Simulation summary

compound, space group, case, functional, remark, result
ScZnAlO4, R3m, -2.4% uniaxial strain along [0001], LDA, -, volume 10.4 Å³ per atom
Y2CoAl3, Cm, -, r2SCAN+rVV10, -, volume 19.6 Å³ per atom
KNa2PS4, "I-42m, no. 121", -, HSE06, doubtful: it includes the strain energy of another functional's geometry, formation energy -1.02 eV per atom
beryllium sulfide, "P-3m1, no. 164", on the lattice of BeSe, HSE06+D3, -, mean distance to the nearest neighbour 2.158 Å; mean distance from the S site to its 4 nearest neighbours 2.158 Å